O5 Sc2 Ti1(102) surface (Pnma) by r²SCAN => surface energy γ 0.98 J/m^2
Ag1 Mg5 (P-6m2) by r²SCAN => V/N 21.1 A^3/atom
B3AsO6 (P212121) by r2SCAN+rVV10 => bulk modulus B 17 GPa
Li2PbCd13Se16 (I-42m) by r²SCAN => calculated density 5.36 g/cm³, decomposition energy (negative if stable) 39 meV atom⁻¹, cohesive energy Ec 2.64 eV/atom